Computed values

* Ga3Al4N7 (Cm), Si substituting for Ga (site 3 of 3), 1 in 6: DFT (PBEsol) ΔE$_{sub}$ 0.1 eV
* AgAuSr (P-6m2, No. 187): MACE-MPA-0 (machine-learned potential) V/N 27 Å³ per atom
* Ni$_4$Pt$_4$Co (I4/mmm, No. 139), (100) slab, slab thickness = 4.0 Å: r2SCAN meta-GGA magnetic moment per atom 1.0 μB/atom
* AuRbK$_3$Br$_2$Cl (Pm, No. 6): DFT (PBEsol) V/N 35 Å³ per atom
* AlCu$_2$Pt$_2$ (R-3m, No. 166), neutral Al-site vacancy, 35-atom cell, μ$_i$ = μ$_i$(pure element): HSE06 hybrid DFT (remark: doubtful: it includes the strain energy of another functional's geometry) energy of formation 0.7 eV
* GaFeKH$_6$ (C2, No. 5): DFT (PBEsol) calculated bandgap energy 1.4 eV
* AgCu2PS4 (Pmn21): TASK calculated maximum bandgap in the neighbourhood of the Fermi energy 1.985 eV, calculated electronic gap between occupied and empty levels 1.985 eV
* ordered InP$_{0.5}$As$_{0.5}$ (P-6m2, No. 187): r2SCAN meta-GGA a-axis length 3.915 Å, unit cell dimension c 6.683 Å, volumetric mass density 6.280 g/cm3, average nearest-neighbor distance 2.795 Å, shortest interatomic distance 2.779 Å
* WSTe (Imm2, No. 44): HSE06+D3(BJ) calculated bandgap energy 1.2 eV
* infinite-layer CuCaO$_2$, substitutional S on the O site, 1 of 16 replaced: optPBE-vdW (remark: doubtful: it includes the strain energy of another functional's geometry) ΔE$_{sub}$ 3.0 eV
* Sn$_5$Ni$_5$Zr$_4$Sc (R3m, No. 160), neutral Sn-site vacancy (site 3 of 5), supercell of 45 atoms: HSE06 hybrid DFT (remark: doubtful: the average over energy may be far from the value at the Fermi level itself, and can even change the other way) DOS near E$_F$ (about ±0.4 eV) 0.258 states/eV per atom
* Al$_4$Ga$_3$As$_7$ (Cm, No. 8), neutral Al-site vacancy (site 1 of 4), supercell of 28 atoms: HSE06 hybrid DFT (remark: doubtful: a hybrid seldom loses a moment, so this one has probably kept a false state from its start) calculated maximum bandgap in the neighbourhood of the Fermi energy 1.297 eV, calculated electronic gap between occupied and empty levels 0.000 eV, net spin magnetization integrated over the cell 0.000 μ_B, largest local magnetic moment (spin contribution) 0.001 μ_B